{"compound": "CuTh₂Te₆", "space_group": "Pm", "method": "r2SCAN+rVV10", "maximum-to-median ratio of the three principal plasma frequencies": 22.1}